Calculated properties

When tetragonal Cu1 Ga2 Zr1 (No. 123) is calculated with DFT (r2SCAN), the density is 7.64 g/cm³, the energy above competing phases is 23 meV/atom, the cohesive energy is 4.29 eV/atom and the states at Fermi level is 0.32 per eV per atom. When hexagonal B2 Li3 (No. 194) is calculated with r2SCAN+rVV10, the density is 1.06 g/cm³, the energy above competing phases is 62 meV/atom, the cohesive energy is 3.62 eV/atom and the states at Fermi level is 0.24 per eV per atom. We ran optB86b-vdW on Te3I4Br4 (C2/m) and found that its density is 4.81 g/cm³. When Sr(OH)Cl (P63mc) is calculated with DFT (r2SCAN), the density is 3.13 g/cm³, the energy above competing phases is -49 meV/atom and the cohesive energy is 4.42 eV/atom. When tetragonal Ag1 Cd1 Pd2 (No. 139) is calculated with DFT (r2SCAN), the density is 10.93 g/cm³, the energy above competing phases is -10 meV/atom, the cohesive energy is 3.34 eV/atom and the states at Fermi level is 0.26 per eV per atom. When tetragonal scandium(III) sulfide (Sc2S3) (No. 141) (spin-restricted) is calculated with r2SCAN+rVV10, the density is 2.94 g/cm³ and the cohesive energy is 5.64 eV/atom. Experimentally, Sc2S3 (Fddd) has a density of 2.91 g/cm³ and a cohesive energy of 5.71 eV per atom (heats of formation). When rhombohedral potassium tin tribromide (KSnBr3) (No. 161) is calculated with r2SCAN+rVV10, the density is 3.64 g/cm³, the energy above competing phases is 37 meV/atom and the cohesive energy is 3.04 eV/atom. We ran DFT (r2SCAN) on Li2PtH6 (Fm-3m) and found that its density is 4.77 g/cm³, its energy above competing phases is -52 meV/atom and its cohesive energy is 2.96 eV/atom.